Simulation summary

| Formula | Symmetry | Case | Functional | Remark | Formation energy [eV per atom] |
|---|---|---|---|---|---|
| NbGeTe4 | Cmc2_1 | two-dimensional (2D) nanosheet, 1-layer | HSE06+D3(BJ) | doubtful: it includes the strain energy of another functional's geometry | -0.11 |
| Ti2Ge | P-62m | - | DFT (PBEsol) | - | -0.69 |
| Hg3STe2 | C2 | - | r2SCAN meta-GGA | - | -0.18 |
| BaSrTl4S4 | P2/m | - | rev-vdW-DF2 | - | -1.18 |
| Cu4Mg2TiSnS2Te6 | Cm | - | HSE06 hybrid DFT | - | -0.58 |
| Al5NAs4 | Cm | - | vdW-DF3-opt2 | doubtful: it includes the strain energy of another functional's geometry | -0.56 |
| La3SeO3 | R-3 | - | HSE06 hybrid DFT | - | -3.22 |
| MnCoGe | P-62m | - | DFT (PBEsol) | - | -0.20 |
| Rb4OBr2 | I4/mmm | - | DFT-LDA | - | -1.77 |
| MoWPt2Pd2 | Pmm2 | - | MS1 | doubtful: it includes the strain energy of another functional's geometry | -0.31 |
| CuCoTiSe4 | Imma | - | HSE06 hybrid DFT | - | -0.74 |
| Ca2RuH6 | Fm-3m | - | WC | - | -0.76 |
| RuRh4Al5 | P4/mmm | - | r2SCAN+SOC | doubtful: it includes the strain energy of another functional's geometry | -1.10 |
| InAl4PAs4 | Cm | - | HSE06 hybrid DFT | - | -0.58 |
| Ba2SrFeO6 | I4/m | - | DFT (PBEsol) | - | -2.17 |
| PdZnIn4 | P4/mmm | - | r2SCAN meta-GGA | - | -0.26 |
| SbVS4 | C2/m | - | r2SCAN+D3(BJ) | - | -0.70 |
| Sc8MgZn3Ga4 | Pm-3m | - | r2SCAN meta-GGA | - | -0.52 |
| copper disulphide (CuS2) | R-3m | - | r2SCAN meta-GGA | - | -0.18 |
| Pd2Co3NiSn8 | P1 | - | N12 | doubtful: it includes the strain energy of another functional's geometry | -0.37 |
| TaNb3Co4P4 | Pm | - | r2SCAN meta-GGA | - | -0.87 |
| SrCaU2O8 | P2/m | - | rMS-RPBEl | - | -3.01 |
| CaZn2Sn2 | I4/mmm | - | r2SCAN meta-GGA | - | -0.28 |
| Ba3Zn2Sn4 | C2/m | - | DFT (PBEsol) | - | -0.59 |
| Ti4S6TeSe | Cm | - | optB88-vdW | doubtful: it includes the strain energy of another functional's geometry | -1.53 |
| In4P3As | R3m | - | MACE-MPA-0+D3(BJ) (machine-learned potential) | - | -0.18 |
| Nb2VO6 | C2/m | - | rSCAN | doubtful: it includes the strain energy of another functional's geometry | -2.80 |
| Ca2Ni | Cmcm | - | r2SCAN meta-GGA | - | -0.05 |
| Au7Cu2 | P-62m | - | r2SCAN+D3(BJ) | - | 0.02 |
| MgY8S4 | I4/m | - | HSE06 hybrid DFT | doubtful: it includes the strain energy of another functional's geometry | -1.36 |
| CaYS2 | P6_3/mmc | - | DFT-LDA | doubtful: it includes the strain energy of another functional's geometry | -2.27 |
| La2RuCo3 | P63/mmc | - | DFT (PBEsol) | - | -0.06 |